Calculated properties

trigonal Ti₃Sn₂S₅Se₅ [P3m1] by HSE06+D3(BJ) (remark: doubtful) → calculated band gap 0.4 eV
rhombohedral CsCu₂BiCl₆ [R3̄], uniaxial [0001] strain of -1% by LDA → energy relative to the unstrained cell 0.106 meV/atom, uniaxial stress, positive in tension -0.113 GPa
trigonal Cu₂Al₃ [P3̄m1] by PBEsol → density of states within about 0.2 eV of the Fermi level 0.248 states/eV per atom, Drude plasma energy (mean over directions) 6.115 eV, Drude plasma energy (in the basal plane) 6.303 eV, Drude plasma energy (along c) 5.720 eV, resistivity times mean free path, ρλ (mean over directions) 13.37 10⁻¹⁶ Ω m², resistivity times mean free path, ρλ (in the basal plane) 12.91 10⁻¹⁶ Ω m²
MgPt6Pd [Fm-3m] by EAM (force field) (remark: without LO-TO splitting) → highest zone-center phonon 406 cm⁻¹
monoclinic ordered Hg₀.₂₅Zn₀.₅Cd₀.₂₅S₀.₂₅Se₀.₇₅ [Cm], +1.5% biaxial strain in (001), no Poisson relaxation by HSE06 → lowest optical phonon at the zone centre (negative if imaginary) 32.33 cm⁻¹
tetragonal Nb₂Rh₂BiSb [P4̄m2] by HSE06 → density of states within about 0.4 eV of the Fermi level 0.509 states/eV per atom, spin polarisation near the Fermi level 79.50 %, largest spin moment on one atom 1.356 μB, energy of mixing from NbRhSb and NbRhBi in the F-43m structure -15.41 meV/atom
Y3AlN [Pm-3m], -0.8% biaxial strain in the (111) plane by PBEsol → volume 21 Å³ per atom
Pb5SnS5Te [P3m1] by vdW-DF-cx → density of states within about 0.4 eV of the Fermi level 0.081 states/eV per atom
tetragonal ScNb₂Mn₃ [P4/mmm] by PBEsol (remark: without LO-TO splitting) → highest zone-center phonon 270 cm⁻¹
GeAs2Te4 [R-3m] by r²SCAN+rVV10 → lowest optical phonon at the zone centre (negative if imaginary) -62.21 cm⁻¹
hexagonal Lu₂TeSeH₂ [P6̄m2], superlattice, 2/2 stacking by PBEsol → volume 16 Å³ per atom
tetragonal MgPtCu₂ [P4/mmm] by SCAN → density of states within about 0.2 eV of the Fermi level 0.199 states/eV per atom, mean Fermi velocity 8.922 10⁵ m/s